First-principles data

Compound; Case; Method; Remark; ΔE_rel at q = -2, initial geometry q = -3 [eV]; ΔE_rel at q = -3, initial geometry q = -2 [eV]
α-quartz SiO₂; Pd at the Si position (PdSi), M_tot = 0 μ_B at q = -2, M_tot = 1 μ_B at q = -3; DD-r2SCAN; "a lower electronic state was found; an unsure charge correction; a lower state was found; such values missed their lab check"; 1.91; 1.89